Calculated properties

1. AlCdInO4 (No. 160): DFT (PBEsol) Debye temperature from elastic wave velocities 361.1 K
2. AlGa3P3As (No. 6): PET-OMAD-S (machine-learned potential) Debye temperature from elastic wave velocities 385.2 K